Calculated properties

Compound	Symmetry	Functional	Result
monoclinic GaPt3Pd4	C2/m	DFT (r2SCAN)	mean Pd Bader volume 14.4 Å³; mean Pt Bader volume 16.8 Å³; mean Ga Bader volume 11.2 Å³
monoclinic Ag2NiBa8	C2/m	r2SCAN+rVV10	mean Ba Bader volume 52.0 Å³; mean Ni Bader volume 37.2 Å³; mean Ag Bader volume 45.1 Å³
orthorhombic InMgSc2	Pmmm	DFT (r2SCAN)	mean Sc Bader volume 15.9 Å³; mean Mg Bader volume 20.2 Å³; mean In Bader volume 37.1 Å³
rhombohedral Ba2GeIr3O12	R-3m	DFT (r2SCAN)	mean Ba Bader volume 26.7 Å³; mean Ge Bader volume 5.8 Å³; mean Ir Bader volume 11.1 Å³; mean O Bader volume 12.6 Å³
triclinic AuMgBa4	P-1	DFT (r2SCAN)	mean Ba Bader volume 42.5 Å³; mean Mg Bader volume 65.8 Å³; mean Au Bader volume 43.3 Å³
tetragonal PdNiCo2	P4/nmm	DFT (r2SCAN)	mean Co Bader volume 10.8 Å³; mean Ni Bader volume 11.4 Å³; mean Pd Bader volume 14.5 Å³
tetragonal Pd4Mo	I4/m	DFT (r2SCAN)	mean Mo Bader volume 13.4 Å³; mean Pd Bader volume 15.2 Å³
tetragonal RhFeCoO4	P4_122	r2SCAN+U	mean Co Bader volume 11.3 Å³; mean Fe Bader volume 7.5 Å³; mean Rh Bader volume 11.7 Å³; mean O Bader volume 11.4 Å³
monoclinic Ag2ICl4	C2/m	r2SCAN+rVV10	mean Ag Bader volume 18.5 Å³; mean I Bader volume 37.6 Å³; mean Cl Bader volume 26.9 Å³
cubic RuGdBa2O6	Fm-3m	DFT (r2SCAN)	mean Ba Bader volume 22.8 Å³; mean Gd Bader volume 13.6 Å³; mean Ru Bader volume 9.6 Å³; mean O Bader volume 13.3 Å³
HfRhCu2	I4/mmm	DFT (r2SCAN)	mean Hf Bader volume 12.4 Å³; mean Rh Bader volume 18.0 Å³; mean Cu Bader volume 13.2 Å³
filled skutterudite Fe4GdP12	-	DFT (r2SCAN)	mean Gd Bader volume 15.3 Å³; mean Fe Bader volume 10.0 Å³; mean P Bader volume 14.9 Å³
orthorhombic Zn3PdCa	Cmcm	DFT (r2SCAN)	mean Ca Bader volume 14.4 Å³; mean Pd Bader volume 24.4 Å³; mean Zn Bader volume 18.2 Å³
LaRhIrSnP	P4/nmm	DFT (r2SCAN)	mean La Bader volume 19.9 Å³; mean Rh Bader volume 20.4 Å³; mean Ir Bader volume 18.7 Å³; mean Sn Bader volume 20.5 Å³; mean P Bader volume 14.7 Å³
hexagonal In3ScY5	P-62m	DFT (r2SCAN)	mean Y Bader volume 20.0 Å³; mean Sc Bader volume 19.4 Å³; mean In Bader volume 43.0 Å³
orthorhombic Ru3MoSc2	Cmmm	DFT (r2SCAN)	mean Sc Bader volume 9.7 Å³; mean Mo Bader volume 14.4 Å³; mean Ru Bader volume 20.2 Å³
rhombohedral Al3Pu	R-3m	DFT (r2SCAN)	mean Pu Bader volume 22.7 Å³; mean Al Bader volume 18.1 Å³
orthorhombic ordered Sc3.5In1.5N	Cmmm	DFT (r2SCAN)	mean Sc Bader volume 12.1 Å³; mean In Bader volume 36.2 Å³; mean N Bader volume 14.7 Å³
KMg2(HPO4)(PO4)·15H2O	P1	r2SCAN+rVV10	mean K Bader volume 20.6 Å³; mean Mg Bader volume 4.8 Å³; mean H Bader volume 1.7 Å³; mean P Bader volume 2.9 Å³; mean O Bader volume 17.5 Å³
Ca2Y3Pt4	P21/c	DFT (r2SCAN)	mean Ca Bader volume 14.6 Å³; mean Y Bader volume 15.6 Å³; mean Pt Bader volume 34.1 Å³
orthorhombic MoW14Nb	Cmmm	DFT (r2SCAN)	mean Nb Bader volume 13.3 Å³; mean W Bader volume 16.3 Å³; mean Mo Bader volume 15.1 Å³
orthorhombic FeMg3O4	Fmmm	r2SCAN+U	mean Mg Bader volume 4.5 Å³; mean Fe Bader volume 9.0 Å³; mean O Bader volume 13.5 Å³
orthorhombic Ga2Pd2Ba3	Immm	DFT (r2SCAN)	mean Ba Bader volume 30.5 Å³; mean Pd Bader volume 33.9 Å³; mean Ga Bader volume 25.4 Å³
hexagonal SnAl3IrY3Ge	P-6	DFT (r2SCAN)	mean Y Bader volume 15.9 Å³; mean Ir Bader volume 38.2 Å³; mean Al Bader volume 11.4 Å³; mean Sn Bader volume 35.4 Å³; mean Ge Bader volume 30.9 Å³
triclinic RhGa2C4O4Cl7	P-1	r2SCAN+rVV10	mean Ga Bader volume 10.8 Å³; mean Rh Bader volume 19.1 Å³; mean C Bader volume 9.5 Å³; mean O Bader volume 19.5 Å³; mean Cl Bader volume 32.7 Å³
cubic HgAgY2	Fm-3m	DFT (r2SCAN)	mean Y Bader volume 17.1 Å³; mean Ag Bader volume 30.0 Å³; mean Hg Bader volume 34.3 Å³
orthorhombic MnNbTi	Imma	DFT (r2SCAN)	mean Ti Bader volume 12.4 Å³; mean Nb Bader volume 19.2 Å³; mean Mn Bader volume 17.2 Å³
orthorhombic Mn2SrO4	Pbcm	r2SCAN+U	mean Sr Bader volume 14.9 Å³; mean Mn Bader volume 8.8 Å³; mean O Bader volume 12.8 Å³
tetragonal SnEu2PbTe4	P4/mmm	r2SCAN+rVV10	mean Pb Bader volume 27.8 Å³; mean Eu Bader volume 21.9 Å³; mean Sn Bader volume 27.0 Å³; mean Te Bader volume 43.5 Å³
tetragonal ordered RuGa0.5Al0.5	P4/mmm	DFT (r2SCAN)	mean Ru Bader volume 18.8 Å³; mean Ga Bader volume 10.9 Å³; mean Al Bader volume 5.0 Å³
Mg2ScNbO6	R3	DFT (r2SCAN)	mean Mg Bader volume 4.7 Å³; mean Sc Bader volume 8.5 Å³; mean Nb Bader volume 9.0 Å³; mean O Bader volume 13.8 Å³
monoclinic AgPd2Ca4	Cm	DFT (r2SCAN)	mean Ca Bader volume 17.4 Å³; mean Pd Bader volume 40.0 Å³; mean Ag Bader volume 42.4 Å³